DFT results

rutile germanium dioxide (space group #136), (110) plane strained biaxially by -2.25% by r²SCAN => energy relative to the unstrained cell 22.06 meV/atom, mean in-plane stress, positive in tension -17.72 GPa
Cs2NaAlBr3F3 (space group Fmm2) by r²SCAN (remark: doubtful) => hole mass (harmonic mean over directions) 1.070 m_e
Ge2Sn2TeSSe2 (space group Cm) by vdW-DF-cx => formation energy -0.4 eV/atom
tetragonal Sr3CaH8 (space group #139) by GGA-PBEsol (remark: doubtful: the gap is so narrow that the bands may be inverted) => mean electron effective mass 0.49 m_e
monoclinic Ag2Al5 (space group #12) by HISS => theoretical band gap 0.0 eV
CaSbAsO6 (space group P312) by rev-vdW-DF2 (remark: doubtful: it includes the strain energy of another functional's geometry) => formation energy -2.0 eV/atom
orthorhombic Ta4Pd5Au (space group #65) by r²SCAN (remark: without LO-TO splitting) => highest zone-center phonon frequency 200 cm-1
orthorhombic In3GaAs3Sb (space group #25) by SCAN0 => theoretical smallest direct gap 1.011 eV
NaSbO2 (space group C2/c) by GGA-PBEsol (remark: doubtful) => static dielectric constant 16
Mo2IrNi (space group I4/mmm) by HISS+SOC => density of states within about 0.2 eV of the Fermi level 0.427 states/eV per atom, mean Fermi velocity 5.334 10⁵ m/s
rhombohedral Co2AgSn4 (space group #166) by r²SCAN => density of states within about 0.2 eV of the Fermi level 0.507 states/eV per atom
orthorhombic InGa3NP2As (space group #25) by DFT-LDA => volume 19 Å³/atom
tetragonal NbNi (space group #123) by PET-OMat-S (machine-learned potential) => bulk modulus 178 GPa
rhombohedral Mg2CdZn2S5 (space group #160) by DFT-LDA => volume 21 Å³/atom
RhZn2Ga (space group P4/mmm), on the lattice of RhCu2Ga by HSE => density of states within about 0.2 eV of the Fermi level 0.290 states/eV per atom, mean Fermi velocity 9.948 10⁵ m/s
BaSnF4 (space group P4/mmm) by DFT-LDA (remark: doubtful: it includes the strain energy of another functional's geometry) => formation energy -3.3 eV/atom
Ga5As4Sb (space group I-4m2), on the lattice of Al5As4Sb by HSE => theoretical smallest direct gap 0.914 eV
orthorhombic HfNbTa2Ge2 (space group #63) by GGA-PBEsol (remark: without LO-TO splitting) => highest zone-center phonon frequency 271 cm-1
hexagonal Mo2BGe (space group #194) by GGA-PBEsol => phonon-limited resistivity at 300 K 30 μΩ cm
tetragonal Ir3CuAl4 (space group #123) by WC => density of states within about 0.2 eV of the Fermi level 0.222 states/eV per atom
chalcopyrite copper gallium sulfide (space group #122) by vdW-DF3-opt2 (remark: doubtful: it includes the strain energy of another functional's geometry) => formation energy -0.7 eV/atom
tetragonal Sr2EuAl (space group #99) by GGA-PBEsol => volume 37 Å³/atom
rhombohedral RbKPtH2 (space group #160) by EV93 => theoretical smallest direct gap 2.497 eV
orthorhombic Ni5Al3 (space group #65) by HSE (remark: doubtful: it includes the strain energy of another functional's geometry) => formation energy -0.6 eV/atom
rhombohedral Mo3W3Pt2 (space group #155), at the lattice parameters of Ta3Mo3Pt2 by GGA-PBEsol => lowest optical phonon at the zone centre (negative if imaginary) 78.73 cm⁻¹
monoclinic Na2LaBiTeS3 (space group #6) by HSE (remark: doubtful) => mean electron effective mass 0.27 m_e
hexagonal AlCu (space group #191), uniaxially strained by -1.2% along [1-100] by r²SCAN => lowest optical phonon at the zone centre (negative if imaginary) 77.61 cm⁻¹
monoclinic RbTaSI4 (space group #5) by r2SCAN+D3(BJ)+SOC => volume 37 Å³/atom
tetragonal Mg3Hg3Zn2O8 (space group #99), at the lattice parameters of Mg3Cd3Zn2O8 by DFT-LDA => density of states within about 0.4 eV of the Fermi level 0.084 states/eV per atom
trigonal RhPd (space group #164) by r²SCAN => lattice constant a 2.721 Å, lattice constant c 8.968 Å, density 12.09 g/cm³, mean distance to the nearest neighbour 2.677 Å
MgCd3S2Se2 (space group R3m) by HSE => formation energy -0.8 eV/atom
Ni3C (space group R-3c), -1% biaxial strain in the (10-10) plane by SG4 => volume 9 Å³/atom